Computed values

r²SCAN predicts that Ga on Ge's site next to a vacancy of Ge in diamond-cubic Ge (Fd-3m) (at the measured lattice, charge -3, atom: Ge with 1 Ga at 2.42 Å and 3 Ge at 2.44 to 2.47 Å, 2.4 Å from the defect) has a ground-state q_Bader(Ge) of -0.12 e and a change in Ge Bader charge relative to the perfect crystal of -0.12 e.
r²SCAN predicts that an added Ge atom in a-Ni50Zr50 (relaxed from the largest voids, mean over sites) (remark: a learned potential made the glass) has an atoms-in-molecules (AIM) charge on Ge at the saddle of the easiest diffusion jump of -0.90 e, an atoms-in-molecules (AIM) volume of Ge at the saddle of the easiest diffusion jump of 19.5 Å³, a magnetic moment on Ge at the transition state for the lowest-energy-barrier hop of 0 Bohr magnetons and a Ge nearest-neighbor distance in the transition state of the easiest hop of 2.29 Å.
r²SCAN gives Ge_{N} in tetragonal Ta4N3 (I4/mmm, no. 139) (vacancy-ordered rock-salt structure, the lowest of the inequivalent sites) a q_Bader(Ge) of -1.43 e, a magnetic moment on the Ge atom of 0 Bohr magnetons, a defect relaxation volume of 14.2 Å³, a d_min(Ge-Ta) of 2.40 Å and a d_min(Ge-N) of 3.09 Å.